## B2 GaCo, Be substitutional on Ga (Be_Ga), 1 in 16
DFT (PBEsol) results
substitution energy E_sub: 0.02 eV

## pyrite-type SnO2 in Pa-3, Zn substituting for Sn, 1 in 16
r2SCAN meta-GGA results
substitution energy E_sub: 5.01 eV

## Al3B2As5 in Cm, P substitutional on As (P_As) (next to 2 Al and 2 B), 1 in 25
DFT (PBEsol) results
remark: doubtful: the cell isn't fully relaxed
substitution energy E_sub: -0.28 eV

## RhSrKH6 in F-43m, Pt substitutional on Rh (Pt_Rh), 1 in 8
SevenNet-l3i5 (machine-learned potential) results
substitution energy E_sub: -0.43 eV

## AgZn2InTe4 in I-42m, Au substituting for Zn, 1 in 8
DFT (PBEsol) results
substitution energy E_sub: 1.10 eV

## D019 trititanium aluminide, Rh substitutional on Al (Rh_Al), 1 in 6
r2SCAN meta-GGA results
substitution energy E_sub: 0.53 eV

## GaIn5P3Sb3 in P3m1, Bi substitutional on Sb (Bi_Sb) (site 1 of 3), 1 in 9
DFT (PBEsol) results
substitution energy E_sub: 0.39 eV

## 1T-titanium diselenide in P-3m1, Ca substitutional on Ti (Ca_Ti), 1 in 9
r2SCAN+rVV10 results
substitution energy E_sub: 1.22 eV

## Ti4C2SbP in P-6m2, Pb substitutional on Sb (Pb_Sb), 1 in 4
MACE-MPA-0 (machine-learned potential) results
substitution energy E_sub: 0.53 eV

## NbTa4VC6 in P3m1, Mn substitutional on vanadium (Mn_V), 1 in 4
r2SCAN meta-GGA results
substitution energy E_sub: 1.65 eV

## CuInTe2 in I-42d, Ta substituting for In, 1 in 8
PET-OMat-S (machine-learned potential) results
substitution energy E_sub: 2.11 eV

## V2Se3 in P21/m, P substituting for Se (3-fold site), 1 in 18
DFT (PBEsol) results
substitution energy E_sub: 0.79 eV

## ordered Cd0.5Hg0.25Zn0.25Te in R3m, Al substitutional on Hg (Al_Hg), 1 in 4
HSE06 hybrid DFT results
remark: doubtful
substitution energy E_sub: 0.38 eV

## CaP in P-62m, Te substituting for P (site 1 of 2), 1 in 18
DFT (PBEsol) results
remark: doubtful
substitution energy E_sub: 0.48 eV

## ordered Sn0.0625Si0.4375Ge0.5 in P-4m2, Al substitutional on Si (Al_Si) (site 3 of 4), 1 in 14
SevenNet-0 (machine-learned potential) results
substitution energy E_sub: -0.04 eV

## Ti5Ge3 in P63/mcm, W substituting for Ti (8-fold site), 1 in 20
r2SCAN+SOC results
remark: doubtful: it includes the strain energy of another functional's geometry
substitution energy E_sub: 1.15 eV

## Ni9Ti2Sb in P4/mmm, Si substitutional on Sb (Si_Sb), 1 in 4
SOGGA results
substitution energy E_sub: -1.31 eV

## MgTe in R-3m, Bi substituting for Mg, 1 in 14
HSE06+D3(BJ) results
substitution energy E_sub: 2.85 eV

## TaZr3Si2 in Fmm2, W substitutional on Ta (W_Ta), 1 in 6
PET-OMat-S (machine-learned potential) results
substitution energy E_sub: 0.73 eV

## AlZn7Ca2 in P-4m2, La substitutional on Ca (La_Ca), 1 in 8
rev-vdW-DF2 results
remark: doubtful: it includes the strain energy of another functional's geometry
substitution energy E_sub: -0.54 eV

## Co3RhLa2As4 in C222, Bi substitutional on As (Bi_As) (site 1 of 3), 1 in 12
r2SCAN meta-GGA results
substitution energy E_sub: 2.16 eV

## trichromium silicide (Cr3Si) in Pm-3n, Sb substitutional on Si (Sb_Si), 1 in 8
r2SCAN meta-GGA results
substitution energy E_sub: 2.64 eV

## Rh3W in P6_3/mmc, Na substitutional on W (Na_W), 1 in 6
HSE06 hybrid DFT results
substitution energy E_sub: 2.02 eV

## Al2Pt3La in P6/mmm, Pb substitutional on Al (Pb_Al), 1 in 12
PET-OMAD-S (machine-learned potential) results
substitution energy E_sub: 2.43 eV

## Al2Ag2Y in Cmme, Cd substitutional on Al (Cd_Al) (5-fold site), 1 in 12
r2SCAN meta-GGA results
substitution energy E_sub: 0.71 eV

## LaK2RbBr6 in R3, Ba substitutional on La (Ba_La), 1 in 4
SevenNet-l3i5+D3(BJ) (machine-learned potential) results
substitution energy E_sub: 0.86 eV

## CsCl-type ruthenium monosilicide, Au substitutional on Si (Au_Si), 1 in 16
PET-OMat-S (machine-learned potential) results
substitution energy E_sub: 2.46 eV

## beta-aluminium titanate, Ir substitutional on Al (Ir_Al), 1 in 12
BEEF-vdW results
remark: doubtful: it includes the strain energy of another functional's geometry
substitution energy E_sub: 7.63 eV

## Ti2WSiC4 in Pm, P substitutional on C (P_C) (next to 1 Si, 2 Ti and 1 W), 1 in 16
DFT (PBEsol) results
substitution energy E_sub: -0.17 eV

## CaPt4Ag in F-43m, In substituting for Ag, 1 in 8
HSE06 hybrid DFT results
remark: doubtful: it includes the strain energy of another functional's geometry
substitution energy E_sub: -1.00 eV

## BeZn3Te4 in P-4m2, P substituting for Te (next to 2 Be and 2 Zn), 1 in 16
mBEEF results
remark: doubtful: it includes the strain energy of another functional's geometry
substitution energy E_sub: 1.35 eV

## PtHfSi in Pnma, Nb substitutional on Hf (Nb_Hf), 1 in 8
DFT (PBEsol) results
substitution energy E_sub: 0.88 eV